{"formula": "bare Ru(0001) facet", "case": "reaction MoO2Cl* → MoO2* + Cl* (further dissociation; following MoO2Cl2 → MoO2Cl* + Cl*; the grafted Mo is bonded to three Ru of the surface), 1.01 nm² cell", "xc": "r2SCAN+rVV10", "Bader net atomic charge on the reacting Ru atom, transition state [e]": 0.07, "Bader net atomic charge on the reacting Mo atom, transition state [e]": 1.59, "Bader net atomic charge on the reacting Cl atom, transition state [e]": -0.54}